Within r2SCAN, niobium at the Σ3 (112)[1-10] symmetric tilt grain boundary in fcc iridium (one segregated atom for every 0.72 nm² of boundary) (remark: this method missed its lab check) is found to have an E_seg,min (from a bulk Ir substitutional site, negative if bound) of 0.15 eV.